Simulation summary

We ran r2SCAN+rVV10 on the reaction O-H* + HfCp(NMe2)3 → O-Hf(C5H5)(NMe2)2* + HNMe2 (first ligand exchange) on hydroxylated m-ZrO$_{2}$($\bar{1}$11) with 4.5 bridging OH per nm² (1.33 nm² supercell) and found that its zero-point correction to the activation barrier (from the adsorbed state) is -0.10 eV, its zero-point correction to the transition-state energy (relative to the separated reactants) is -0.11 eV and its zero-point correction to the reaction energy (from the separated reactants to the separated products) is 0.00 eV.
We ran LAK on r2SCAN geometries on an O atom (bonded to 1 In and 2 Ga; 3.85 Å from the defect) at an O vacancy (charge 0; the missing O was bonded to 3 In and 1 Ga; nearest metals Ga at 1.6 Å, In at 2.0 Å, In at 2.3 Å, In at 2.7 Å and Ga at 3.4 Å) in non-crystalline In-Ga oxide of metal composition In:Ga = 3:1 (remark: such values missed their lab check; a learned potential made the glass; it may ionize in a larger cell) and found that its quadrupole coupling C_Q of ¹⁷O is 4.11 MHz.
We ran rev-vdW-DF2 on parallel bilayer MgCl$_{2}$ with AbC BcA stacking (site order: bottom to top, uppercase = anion) (remark: not checked against measurements) and found that its energy relative to AbC AbC stacking is 0.99 meV per unit cell, its interlayer spacing between the facing atomic planes is 3.105 Å, its interlayer shear mode of rigid layers is 19.1 cm-1 and its interlayer breathing mode of rigid layers is 43.0 cm-1.
We ran rev-vdW-DF2 on the band of the Ga-O stretch of OH bonded to Ga (mixed with the Sn-O stretch of O bonded to Ga, In and Sn; Ga-O stretch of O bonded to Ga, In and Sn; 2 modes per cell) at the reacting site after the step O-SnMe3* + H2O → O-SnMe2(OH)* + CH4 (earlier: SnMe4 binds at O-H and loses Me as CH4) on a-InGaZnO$_{4}$ surface at a coverage of 6.9 OH/nm² (cell area 1.2 nm²) (remark: one small patch, and a learned potential made the glass; the product may have lower forms) and found that its mean length of the stretching bonds is 1.821 Å.